DFT results

Ta3Nb4B4C4 (space group Immm) was studied in r2SCAN meta-GGA, where its net magnetization equals 0.0 μB per atom.
Within r²SCAN+rVV10, KAgCuNbSe4 (space group Ama2) is found to have a net magnetization of 0.0 μB per atom.